Calculated properties

1. Cd1 Mg2 O3(010) slab (No. 71), film 6.7 angstroms in thickness: PBE electron affinity (EA) 3.07 eV
2. Cl2 P2 Ti1 Zr1 (No. 6), two-dimensional (2D) nanosheet, 1-layer-thick film: r²SCAN+D3(BJ) (remark: doubtful) electron affinity (EA) 4.81 eV
3. Al1 As1 Ga1 Sb1(11-20) slab (No. 160), film 10.5 angstroms in thickness: PBEsol+D3(BJ) electron affinity (EA) 4.37 eV
4. Bi1 Sb1 Se2 Te1 (No. 12), two-dimensional (2D) nanosheet, 1-layer-thick film: PBE0@PBE electron affinity (EA) 4.22 eV
5. Rb2SnF6 (P-3m1), (10-10) surface, 16.1 Å film: PBEsol electron affinity (EA) 2.23 eV
6. Al1 N2 Sc1, (11-20) thin film, parent-cubic {110} orientation, with a thickness of about 9 Å: PBE electron affinity (EA) 2.81 eV
7. WO2Cl2 (Pmc21), sheet, 2 layers: rev-vdW-DF2 electron affinity (EA) 6.24 eV
8. Al1 C1 Sc1 Te1(11-20) slab (No. 160), film 3.8 angstroms in thickness: PBE electron affinity (EA) 3.70 eV
9. Ga2AlAsSb2 (P3m1), (11-20) surface, 8.5 Å film: PBEsol electron affinity (EA) 4.10 eV
10. Ge1 O4 Sn1(100) slab (No. 65), film 12.9 angstroms in thickness: PBE electron affinity (EA) 7.12 eV
11. Cd3 S1 Se2(100) slab (No. 44), film 6.5 angstroms in thickness: PBEsol electron affinity (EA) 4.17 eV
12. CdCl2 (R-3m), sheet, 2 layers: PBEsol+D3 electron affinity (EA) 3.99 eV
13. O4 Ti1 Zr1(100) slab (No. 31), film 7.8 angstroms in thickness: PBEsol electron affinity (EA) 3.52 eV
14. Ag1 La1 O1 S1(100) slab (No. 129), film 8.1 angstroms in thickness: LDA electron affinity (EA) 3.13 eV
15. Cd1 Hg1 S2(11-20) slab (No. 156), film 6.2 angstroms in thickness: PBE electron affinity (EA) 4.23 eV
16. N2 Si1 Zn1(11-20) slab (No. 156), film 4.6 angstroms in thickness: LDA electron affinity (EA) 4.78 eV
17. K3 P1(0001) slab (No. 194), film 20.3 angstroms in thickness: PBE+D3 electron affinity (EA) 1.87 eV
18. In2AlSb3 (P3m1), (11-20) surface, 4.5 Å film: PBE electron affinity (EA) 3.46 eV
19. Cs1 I1(110) slab (No. 225), film 5.4 angstroms in thickness: LDA electron affinity (EA) 1.82 eV; vs experiment: Cs1 I1 (Pm-3m): electron affinity 0.1 eV
20. β-NaS(11-20) slab (No. 194), film 8.9 angstroms in thickness: HSE06 electron affinity (EA) 2.04 eV
21. vacancy-ordered double perovskite Cs2SnBr6(111) slab (No. 225), film 6.2 angstroms in thickness: RPBE electron affinity (EA) 4.20 eV
22. Ge1 O4 Si1(100) slab (No. 65), film 15.2 angstroms in thickness: WC electron affinity (EA) 5.27 eV
23. Hf3SeS5, sheet: LDA (remark: doubtful) electron affinity (EA) 6.05 eV
24. Al1 Nb1 O4(010) slab (No. 65), film 9.9 angstroms in thickness: PBE electron affinity (EA) 5.60 eV